Y diffusion in bulk hcp Ru; PBEsol (remark: the same calculation in r2SCAN missed its lab check); migration barrier of the Y_Ru–V_Ru complex 2.44 eV
diamond-cubic germanium, F(i)-O(i) complex, at the measured lattice, charge +1, Cs symmetry, local vibrational mode: the 2nd highest of 4; r2SCAN; harmonic vibrational wavenumber 543 cm-1; ω_harm (64-site cell, 1 k-point) 546 cm-1; ¹⁸O-labelled mode wavenumber in the harmonic approximation (label replacing the ¹⁶O of the defect) 523 cm-1
bare wurtzite ZnO(10-10), ordered monolayer of the carboxylic acid C7H6O2 (R-COOH → RCOO* + H*, R = phenyl, H* on a surface anion), Γ = 2.98 molecules nm⁻², 1/cell; rev-vdW-DF2 (remark: this kind of calculation missed its lab check; such changes were mostly too negative); Φ_coated − Φ_uncoated (step in E_vac at zero band bending) -0.89 eV
fluorinated monoclinic HfO2(-111), with 18.3 F per nm², etch step *HfF4 + HF(g) → *HfF4-F + H (on 1 O) (HF splitting its H-F bond), at a site where one Hf atom starts bonded to O at 1.96, O at 1.98, O at 2.22, F at 2.01, F at 2.05, F at 2.14, F at 2.34 Å, 1.31 nm² cell; RPBE//r2SCAN+rVV10 (remark: not checked against measurements; the surface is metastable, as it has a lower form); intrinsic barrier from the adsorbed state 1.47 eV; E_TS − E_separated reactants 1.40 eV; reverse barrier (from the adsorbed state) 0.19 eV
bare bixbyite Sc2O3(111) surface, reaction Sc* + 3 Hhfac(g) → Sc vacancy holding 3 H + Sc(hfac)3(g) at a top Sc atom (originally bonded to 5 O), in-plane supercell area: 1.67 nm2; r2SCAN+rVV10 (remark: this method missed its lab check on which materials etch; the last uptake includes an O atom's return to its site); overall reaction energy per atom removed -1.89 eV
Pb adatom on Ti(0001); RPBE (remark: the same calculation in r2SCAN+rVV10 missed its lab check on barriers); adatom migration barrier for hopping in the most favourable direction 0.052 eV
H on tetragonal MoSi2(112), Si-terminated and precovered with 6.5 CH3 fragments/nm², periodic surface cell of 1.24 square nanometres; r2SCAN+rVV10//rev-vdW-DF2 (remark: the same calculation in rev-vdW-DF2 missed its lab check on clean surfaces; the surface itself rearranges; an adsorbed state may be short-lived; the layer has a lower arrangement that the search missed; may include a further rebuilding of the surface); formation energy referenced to gas-phase H2 -0.47 eV; change in adsorption energy relative to the clean surface (positive = weaker binding) 0.15 eV
β-phase Si3N4(0001) with surface group densities of 6.0 nm⁻² (NH2) and 6.0 nm⁻² (NH), reaction N-H* + Cu(hfac)2 → N-Cu(hfac)* + Hhfac (first ligand exchange), 1.50 nm² simulation cell; r2SCAN+rVV10 (remark: this method missed its lab check on barriers); forward reaction barrier from the adsorbed state 1.56 eV; E_TS − E(separated reactants) 0.07 eV; E_a,rev (from adsorbed products) 0.13 eV